Q: What does r²SCAN give for M-LiO8Ta3?
A: The hole effective mass at 7° from the a axis is 1.2 m_0, the hole eff. mass (7° from ab-plane normal) is 3.7 m_0 and the hole effective mass along b is 6.7 m_0.

Q: What does r²SCAN give for F5KLiPd in C2/c?
A: The mh* along [101] is 0.21 m_0 and the hole effective mass along b is 49 m_0.

Q: What does r2SCAN+rVV10 give for C6H4CdNO5P in P2_1/c?
A: The c-axis hole effective mass is 2.3 m_0, the hole effective mass along b is 2.4 m_0 and the effective mass of holes normal to the (100) plane is 26 m_0.

Q: What does r2SCAN+rVV10 give for IPuSe in Pmmn?
A: The hole effective mass along b is 2.4 m_0 and the mh* along a is 39 m_0.